Task: estimate the r²SCAN+DMFT at 600 K with no U on the anions result for V2NiO6 in P-1, no. 2.
Answer: photon energy at which an insulator's absorption reaches 5 per μm by DMFT 2.6 eV, solar absorptance of a 200 nm film by DMFT 17 %, absorption coefficient at 633 nm by DMFT 0.0 per μm, reflectance at 633 nm by DMFT 20 % and gap of the paramagnet in DMFT's optics 2.3 eV

Task: estimate the r²SCAN+DMFT at 600 K with no U on the anions result for CaTi4O8 in P-1.
Answer: photon energy at which an insulator's absorption reaches 5 per μm by DMFT 1.7 eV, solar absorptance of an insulator's 200 nm film by DMFT 41 %, absorption coefficient at 633 nm by DMFT 5.2 per μm and reflectance at 633 nm by DMFT 11 %

Task: estimate the r²SCAN+DMFT at 600 K with no U on the anions result for alpha-VO5S.
Answer: photon energy at which an insulator's absorption reaches 5 per μm by DMFT 4.4 eV, solar absorptance of a 200 nm film by DMFT 7 %, absorption coefficient at 633 nm by DMFT 0.5 per μm, reflectance at 633 nm by DMFT 11 % and gap of the paramagnet in DMFT's optics 1.3 eV

Task: estimate the r²SCAN+DMFT at 600 K with no U on the anions result for WVO4 in C2/m, no. 12.
Answer: photon energy at which an insulator's absorption reaches 5 per μm by DMFT 1.3 eV, solar absorptance of an insulator's 200 nm film by DMFT 74 %, absorption coefficient at 633 nm by DMFT 13.4 per μm and reflectance at 633 nm by DMFT 21 %

Task: estimate the PBEsol+DMFT at 600 K with no U on the anions result for Ba2Mn2TiSi2O9(PO4) in P-1.
Answer: photon energy at which an insulator's absorption reaches 5 per μm by DMFT 3.2 eV, absorption coefficient at 633 nm by DMFT 0.4 per μm, reflectance at 633 nm by DMFT 12 %, gap of the paramagnet in DMFT's optics 1.6 eV and solar absorptance of an insulator's 200 nm film by DMFT 12 %

Q: What does PBEsol+DMFT at 600 K with no U on the anions give for MgFe2PdO6 in Pna21?
A: The photon energy at which an insulator's absorption reaches 5 per μm by DMFT is 1.2 eV, the absorption coefficient at 633 nm by DMFT is 15.3 per μm, the reflectance at 633 nm by DMFT is 22 %, the gap of the paramagnet in DMFT's optics is 0.9 eV and the solar absorptance of a 200 nm film by DMFT is 78 %.